Simulation summary

orthorhombic Li6Y3Si5 (No. 71) by GGA-PBE -> formation energy from the elements -0.46 eV/atom
SrZnF4 (I41/a) by r2SCAN+rVV10 -> net magnetic moment μ 0.00 Bohr magnetons per atom
hexagonal IrSCl (No. 186) by r2SCAN+rVV10 -> crystallographic density Dx 7.44 g/cm3, ΔE vs. competing phases 44 meV atom⁻¹, cohesive energy 4.58 eV/atom
rhombohedral RbIrO2 (No. 166) by mBJ -> calculated mBJ band gap indirectness (E_dir − Eg) 0.34 eV
CsNaF2 (Cmcm) by HSE -> calculated lowest direct bandgap 7.76 eV
tetragonal ScFe4Al8 (No. 139) by GGA-PBE -> V/N 14.2 A^3/atom
triclinic In2Ti3TeO12 (No. 1) by r²SCAN -> V/N 11.3 A^3/atom
UAu2Al2 (C2/m) by r²SCAN -> formation energy from the elements -0.38 eV/atom
orthorhombic Ca2Y2SiS3 (No. 59) by r²SCAN -> crystallographic density Dx 3.31 g/cm3, cohesive energy 5.09 eV/atom, density of states at the Fermi energy 0.032 per eV per atom
tetragonal BaCrCl4 (No. 140) by r2SCAN+rVV10 -> crystallographic density Dx 3.28 g/cm3, ΔE vs. competing phases 41 meV atom⁻¹, cohesive energy 4.07 eV/atom
rhombohedral Na8SnO6 (No. 148) by r2SCAN+rVV10 -> formation energy from the elements -1.57 eV/atom
tetragonal Zr4Sb2H (No. 139) by r²SCAN -> net magnetic moment μ 0.00 Bohr magnetons per atom
orthorhombic Cs2CuNbSe4 (No. 70) by r2SCAN+rVV10 -> crystallographic density Dx 4.65 g/cm3, cohesive energy 4.07 eV/atom
orthorhombic Mg(BrO3)2 (No. 43) by HSE -> calculated VBM–CBM gap 5.60 eV
monoclinic Ni2MnO4 (No. 12) by r2SCAN+U -> crystallographic density Dx 5.66 g/cm3
rhombohedral Li5Ni2Cu13 (No. 166) by r²SCAN -> V/N 11.6 A^3/atom